First-principles data

With r2SCAN on HSE06 geometries, we obtain for the N–N complex (N$_{\mathrm{O}}$–N$_{\mathrm{O}}$) in monoclinic zirconia in P2$_{1}$/c (charge +1, spin 1/2, on the O site with 3 Zr at a mean 2.09 Å and the O site with 3 Zr at a mean 2.09 Å, about C1 symmetry, nucleus: Zr with 5 O at 2.10 to 2.19 Å and 2 N at 2.11 to 2.21 Å, 2.11 Å from the atom with the most spin) (remark: the isotropic part lacks core polarization; in a test radical the isotropic part was over 25% off the all-electron value) an anisotropic component (A∥ − A$_{iso}$)/2 of the ⁹¹Zr hyperfine tensor of -1.58 MHz. With r2SCAN on HSE06 geometries, we obtain for the Y–Ti complex (Y$_{\mathrm{Hf}}$–Ti$_{\mathrm{Hf}}$) in ordered Hf$_{0.5}$Zr$_{0.5}$O$_{2}$ in Pc (polar orthorhombic phase, Hf and Zr in alternate (001) planes, charge 0, spin 1/2, about C1 symmetry, nucleus: Zr with 7 O at 2.03 to 2.25 Å, 3.18 Å from the atom with the most spin) (remark: hardly checked against measurements for such a metal; a lower, rearranged state exists; the isotropic part lacks core polarization; in a test radical the isotropic part was over 25% off the all-electron value) an anisotropic component (A∥ − A$_{iso}$)/2 of the ⁹¹Zr hyperfine tensor of -0.37 MHz.